Calculations on ScZnSb<sub>2</sub> (space group Cm) with r2SCAN yield a mean atomic volume of 22.6 A^3/atom.

Calculations on MgMn<sub>2</sub>F<sub>6</sub> (space group P4<sub>2</sub>/mnm) with r2SCAN+U shifted to the HSE06 gap yield a RI at 589 nm (polarization ⊥ c) of 1.46 and a refractive index n<sub>c</sub> at 589 nm of 1.48.